Simulation summary

formula	functional	remark	log10(kf/s⁻¹) at 200 °C, per site at unit coverages	log10(kf/s⁻¹) at 300 °C, per site at unit coverages	log10(kf/s⁻¹) at 400 °C, per site at unit coverages	log10 of the reverse rate constant in s⁻¹ at 300 °C, per site at unit coverages
*CH₂CH(CH₂)O + *O → *CH₂CH(CH)O + *OH on Rh(100)	harmonic transition-state theory on optB88-vdW//rev-vdW-DF2	the same calculation in rev-vdW-DF2 missed its lab check on barriers	1.8	3.7	5.0	5.0